A surface Ti atom (bonded to 5 N, and to O of the adsorbate; 0.1 Å below the adsorbate-free surface's top heavy atom; one of 3 alike) beside intact adsorbed tricarbonyl(2,3-dimethylbutadiene)ruthenium on clean TiN(100) surface (surface concentration Γ = 0.86 nm⁻²) was studied in RPBE ΔSCF on r²SCAN+rVV10 geometries (remark: its lab check passed, but had no case like this), where its core-level Ti 2p3/2 binding-energy shift (relative to the substrate's own line) equals 0.17 eV.